DFT results

[WC] Sr₂Mg₆Zn₃ in P-62m, (10-10)-oriented surface, 22.1 Å film (remark: doubtful: it includes the strain energy of another functional's geometry): surface formation energy = 0.87 J/m²
[LDA] CdZn4Se2Te3 in R3m, (11-20) surface, 8.4 Å film (remark: doubtful: it includes the strain energy of another functional's geometry): surface formation energy = 0.34 J/m²
[r2SCAN] SrTlO₂Br in P2₁/m, (010)-oriented surface, 4.4 Å film: surface formation energy = 0.40 J/m²
[BEEF-vdW] Ag₂HgSnS₃Te in Cm, (010)-oriented surface, 16.3 Å film (remark: doubtful: it includes the strain energy of another functional's geometry): surface formation energy = 0.23 J/m²
[r2SCAN] SnGeO₄ in C2/m, (001)-oriented surface, 7.4 Å film: surface formation energy = 0.63 J/m²
[PBEsol] Sr2Pd2Bi3 in C2/m, (100) surface, 10.6 Å film: surface formation energy = 0.51 J/m²
[HSE06] K₂CdSnS₄ in I-4, (100)-oriented surface, 14.5 Å film: surface formation energy = 0.22 J/m²
[r2SCAN] Ac₂Cu₂O₅ in C2/m, (100)-oriented surface, 12.7 Å film: surface formation energy = 0.59 J/m²
[HSE06] Gd2S3-type Y2O3 in Pnma, (001) surface, 19.2 Å film: surface formation energy = 1.88 J/m² [observed: Y2O3 (cubic, Ia-3): mean surface energy = 1.66 J/m² (surface enthalpy)]
[LDA] BaAuGe2 in Cmcm, (001) surface, 11.2 Å film (remark: doubtful: it includes the strain energy of another functional's geometry): surface formation energy = 0.99 J/m²
[r2SCAN+SOC] RhSb in Pnma, (001) surface, 6.3 Å film (remark: doubtful: it includes the strain energy of another functional's geometry): surface formation energy = 0.97 J/m²
[r2SCAN+D3(BJ)-ATM] InGa₂B₂P₅ in R3m, (11-20)-oriented surface, 3.6 Å film: surface formation energy = 0.51 J/m²
[r2SCAN] KMnVF₆ in P312, (11-20)-oriented surface, 5.5 Å film (remark: doubtful): surface formation energy = 0.43 J/m²
[HSE06] AlNbC₂ in R-3m, (11-20)-oriented surface, 4.7 Å film (remark: doubtful: it includes the strain energy of another functional's geometry): surface formation energy = 3.18 J/m²
[PBEsol] Fe₂Co₃Ge in P-3m1, (10-10)-oriented surface, 3.4 Å film: surface formation energy = 2.69 J/m²
[LDA] RuPtNi₂ in P4/mmm, (110)-oriented surface, 11.2 Å film (remark: doubtful: it includes the strain energy of another functional's geometry): surface formation energy = 2.86 J/m²
[r2SCAN] Zr2N2O in C2/m, (010) surface, 4.3 Å film: surface formation energy = 1.19 J/m²
[MACE-MPA-0 (machine-learned potential)] YNiGe₂ in Cmcm, (001)-oriented surface, 8.3 Å film: surface formation energy = 1.01 J/m²
[HISS] VN in I41md, (110) surface, 7.5 Å film (remark: doubtful: it includes the strain energy of another functional's geometry): surface formation energy = 3.32 J/m²
[r2SCAN+D3(BJ)] Zr₂NbIn in P4/mmm, (110)-oriented surface, 7.5 Å film: surface formation energy = 1.98 J/m²
[HISS+SOC] Tl2HgGeTe4 in I-42m, (100) surface, 12.5 Å film (remark: doubtful: it includes the strain energy of another functional's geometry): surface formation energy = 0.14 J/m²
[PBEsol] Ag₄SnSb in P4/mmm, (110)-oriented surface, 5.2 Å film: surface formation energy = 0.52 J/m²
[PBEsol] Rh₂Co₃ in R-3m, (11-20)-oriented surface, 10.3 Å film: surface formation energy = 2.60 J/m²
[HSE06] YIn₆ in P4/nbm, (100)-oriented surface, 9.8 Å film (remark: doubtful: it includes the strain energy of another functional's geometry): surface formation energy = 0.71 J/m²